Computed values

Formula; Symmetry; Case; Theory; Remark; N(E) within ~0.2 eV of EF [states/eV per atom]
FeTi2S4; C2/m; (110) surface, 9.5 Å film; DFT (LDA); doubtful; 0.718